{"formula": "BiCu(CO3)2", "sg": "Pna21", "xc": "r²SCAN+rVV10", "density ρ [g/cm³]": 5.24, "signed distance to the hull of all other phases (positive above) [meV atom⁻¹]": 61, "atomisation energy per atom [eV per atom]": 5.18}
{"formula": "Mg2HfSnO6", "sg": "R3", "xc": "r²SCAN+U+rVV10", "density ρ [g/cm³]": 6.57}
{"formula": "Sn2TeS", "sg": "R-3m", "xc": "r²SCAN+rVV10", "density ρ [g/cm³]": 5.95, "signed distance to the hull of all other phases (positive above) [meV atom⁻¹]": 70, "atomisation energy per atom [eV per atom]": 3.46, "DOS at the Fermi level [per eV per atom]": 0.01}
{"formula": "WBi3", "sg": "R-3m", "xc": "r²SCAN+rVV10", "density ρ [g/cm³]": 11.92, "signed distance to the hull of all other phases (positive above) [meV atom⁻¹]": 369, "atomisation energy per atom [eV per atom]": 3.64, "DOS at the Fermi level [per eV per atom]": 0.54}